When monoclinic Sr(SCN)$_{2}$ (#15) is calculated with DFT-r2SCAN, the avg. Bader charge (Sr) is 1.65 e, the avg. Bader charge (C) is 0.54 e, the avg. Bader charge (N) is -1.49 e and the avg. Bader charge (S) is 0.12 e. When monoclinic Li$_{3}$Mg$_{2}$NpS$_{6}$ (#12) is calculated with DFT-r2SCAN, the avg. Bader charge (Li) is 0.91 e, the avg. Bader charge (Mg) is 1.71 e, the avg. Bader charge (Np) is 2.05 e and the avg. Bader charge (S) is -1.36 e. When rhombohedral Sr$_{2}$AgRuO$_{6}$ (#146) is calculated with DFT-r2SCAN, the shear modulus of elasticity is 31.1 GPa, the Young's modulus of elasticity is 84.7 GPa, the ν is 0.36, the crystallographic density D$_{x}$ is 6.03 g/cm^3, the bulk modulus is 99.7 GPa and the universal elastic anisotropy (A$_{U}$) is 0.43. When cubic BaMg$_{3}$Ir (#221) is calculated with DFT-r2SCAN, the DOS at the Fermi level (SOC included) is 0.53 per eV per atom. We ran r2SCAN+rVV10 on Ag2HgSnSeS3 (Cm) and found that its mean Bader basin volume V$_{Bader}$ of Ag is 22.3 Å^3, its mean Bader basin volume V$_{Bader}$ of Hg is 25.4 Å^3, its mean Bader basin volume V$_{Bader}$ of Sn is 19.5 Å^3, its mean Bader basin volume V$_{Bader}$ of Se is 30.7 Å^3 and its mean Bader basin volume V$_{Bader}$ of S is 26.6 Å^3. We ran r2SCAN+rVV10 shifted to the HSE06 gap on monoclinic Na$_{3}$NbBr$_{7}$ (#8) and found that its n (λ = 589 nm, E at 32° to a) is 1.83, its refractive index n$_{b}$ at 589 nm is 1.89 and its refractive index n for 589 nm light polarised at 37° to the c axis is 1.91. We ran DFT-r2SCAN on the 193Ir Mössbauer spectrum of orthorhombic Nb$_{2}$CoIr$_{5}$ (#38) and found that its average isomer shift relative to Ir metal is 0.79 mm/s. We ran DFT-r2SCAN on NaLi3Rh2O6 (C2/m) and found that its magnetic moment is 0.17 μB/atom. When orthorhombic Ti$_{2}$InB$_{2}$ (#65) is calculated with DFT-r2SCAN, the In quadrupolar coupling magnitude is 39.3 MHz, the highest nuclear quadrupole resonance frequency of indium is 6.35 MHz, the principal component of the electric field gradient at the boron site is 0.65 ×10²¹ V/m², the asymmetry parameter η of the B EFG tensor is 0.22, the B quadrupolar coupling magnitude is 0.636 MHz and the highest nuclear quadrupole resonance frequency of boron is 0.321 MHz. We ran DFT-r2SCAN on hexagonal LaMgGa$_{4}$ (#191) (remark: metallic, and in good metals electrons carry most of the heat) and found that its K/G is 1.99, its P-wave velocity V$_{P}$ is 4.36 km/s, its v$_{t}$ is 2.39 km/s, its average sound speed v$_{avg}$ is 2.67 km/s, its Debye temperature (Θ$_{D}$) is 291 K and its κ$_{L}$,min is 0.68 W/(m·K). When Mg5Ru (C2/m) is calculated with DFT-r2SCAN, the L* value is 80, the CIE a* is 0.00, the CIELAB yellow-blue coordinate b* is -6 and the chroma C* is 6. We ran DFT-r2SCAN on Y2NiSi3 (Fmmm) and found that its avg. Bader charge (Y) is 1.70 e, its avg. Bader charge (Ni) is -1.05 e and its avg. Bader charge (Si) is -0.78 e. We ran DFT-r2SCAN on tetragonal Ni$_{15}$RhGe$_{4}$ (#123) and found that its nearest-neighbour bond length d(Ni–Ge) is 2.49 Å, its d$_{NN}$(Ni–Ni) is 2.50 Å and its nearest-neighbour bond length d(Ni–Rh) is 2.51 Å. When orthorhombic RbMn$_{2}$Ti$_{2}$O$_{7}$ (#44) is calculated with r2SCAN+U, the partial DOS of Mn 3d states at E$_{F}$ per eV and Mn atom is 0.26, the partial DOS of Ti 3d states at E$_{F}$ per eV and Ti atom is 0.038 and the partial DOS of O 2p states at E$_{F}$ per eV and O atom is 0.059. We ran DFT-r2SCAN on RbAcF4 (P4/mmm, tetragonal) and found that its avg. Bader charge (Rb) is 0.91 e, its avg. Bader charge (Ac) is 2.48 e and its avg. Bader charge (F) is -0.85 e. When rhombohedral Rb$_{3}$Y$_{3}$ThTe$_{8}$ (#166) is calculated with r2SCAN+rVV10, the nearest-neighbour bond length d(Y–Te) is 3.09 Å, the nearest-neighbour bond length d(Th–Te) is 3.15 Å and the nearest-neighbour bond length d(Rb–Te) is 3.63 Å. When cubic ordered Hf$_{0.5}$Ti$_{0.5}$Rh (#225) is calculated with DFT-r2SCAN, the occupation n_5d per Hf atom is 2.9, the occupied Hf 5d band center relative to the Fermi level is -3.47 eV, the occupation n_3d per Ti atom is 2.7, the occupied Ti 3d band center relative to the Fermi level is -2.59 eV, the occupation n_4d per Rh atom is 8.3 and the occupied Rh 4d band center relative to the Fermi level is -3.51 eV. We ran r2SCAN+U on cubic SrAg$_{3}$Ni$_{4}$O$_{12}$ (#204) and found that its local magnetic moment on Ni is 1.12 μ_B and its local magnetic moment on O is -0.13 μ_B. When cubic Sc$_{6}$TiSe$_{8}$ (#225) is calculated with DFT-r2SCAN, the magnetic moment is 0.00 μB/atom. When orthorhombic CuAgAl$_{2}$ (#63) is calculated with DFT-r2SCAN, the intensity reflection coefficient at 450 nm is 76 %, the intensity reflection coefficient at 550 nm is 74 %, the intensity reflection coefficient at 633 nm is 72 % and the intensity reflection coefficient at 650 nm is 71 %. When monoclinic La$_{3}$AgFe$_{4}$O$_{12}$ (#6) is calculated with r2SCAN+U, the volume dependence of the magnetic moment, ∂ln m/∂ln V is 0.27 and the bulk modulus is 172 GPa. When monoclinic Ba$_{6}$S$_{5}$F (#12) is calculated with r2SCAN+rVV10 (remark: metallic, and in good metals electrons carry most of the heat), the K/G is 1.81, the P-wave velocity V$_{P}$ is 4.11 km/s, the v$_{t}$ is 2.32 km/s, the average sound speed v$_{avg}$ is 2.58 km/s, the Debye temperature (Θ$_{D}$) is 245 K and the κ$_{L}$,min is 0.50 W/(m·K). We ran DFT-r2SCAN on cubic Nb$_{4}$Ga$_{2}$C (#227) (remark: metallic, and in good metals electrons carry most of the heat) and found that its K/G is 1.85, its P-wave velocity V$_{P}$ is 6.56 km/s, its v$_{t}$ is 3.68 km/s, its average sound speed v$_{avg}$ is 4.09 km/s, its Debye temperature (Θ$_{D}$) is 492 K and its κ$_{L}$,min is 1.3 W/(m·K). We ran r2SCAN+rVV10 on orthorhombic C$_{6}$H$_{6}$ClN (#62) and found that its mean Bader basin volume V$_{Bader}$ of C is 10.2 Å^3, its mean Bader basin volume V$_{Bader}$ of H is 5.4 Å^3, its mean Bader basin volume V$_{Bader}$ of N is 16.3 Å^3 and its mean Bader basin volume V$_{Bader}$ of Cl is 26.6 Å^3. We ran r2SCAN+rVV10 on monoclinic AgNb$_{2}$Se$_{2}$S$_{4}$ (#12) and found that its free-carrier plasma energy without interband screening is 2.20 eV, its lowest principal unscreened plasma frequency is 0.69 eV, its lowest plasmon energy is 20.54 eV, its solar-weighted absorptance of an optically thick sample is 62 %, its VLT (10 nm film) is 42 % and its spectral extent of optical hyperbolicity is 0.44 eV. When rhombohedral GeTe (#166) is calculated with r2SCAN+rVV10, the intensity reflection coefficient at 450 nm is 55 %, the intensity reflection coefficient at 550 nm is 49 %, the intensity reflection coefficient at 633 nm is 47 % and the intensity reflection coefficient at 650 nm is 47 %. We ran r2SCAN+rVV10 on C8H6MoO3 (P21/c) and found that its m$_{e}$* along b is 15 m_0, its m$_{n}$* at 4° to the bc-plane normal is 18 m_0 and its electron m* at 4° relative to the c axis is 22 m_0. We ran DFT-r2SCAN on tetragonal LaRu$_{2}$Ge$_{2}$ (#139) and found that its C11 is 223 GPa, its C12 is 109 GPa, its C13 is 75.4 GPa, its C33 is 171 GPa, its C44 is 62.0 GPa and its C66 is 92.3 GPa. When triclinic LiAg$_{2}$PdBr$_{6}$ (#1) is calculated with r2SCAN+rVV10, the ΔE$_{f}$ is -0.61 eV per atom. When rhombohedral Gd$_{6}$IrO$_{12}$ (#148) is calculated with DFT-r2SCAN, the valence-band hole effective mass within the ab plane is 3.7 m_0 and the c-axis hole effective mass is 10 m_0. We ran r2SCAN+rVV10 on Co2PdTa4Se12 (C2/m) and found that its N(E$_{F}$) is 0.054 per eV per atom. We ran r2SCAN+rVV10 shifted to the HSE06 gap on orthorhombic Ba$_{2}$SiSe$_{4}$ (#62) and found that its refractive index n (λ → ∞) is 2.36, its high-frequency relative permittivity is 5.59, its n(589 nm) is 2.49, its optical anisotropy Δn in the long-wavelength limit is 0.057, its birefringence Δn at 589 nm is 0.078 and its reciprocal dispersive power is 14.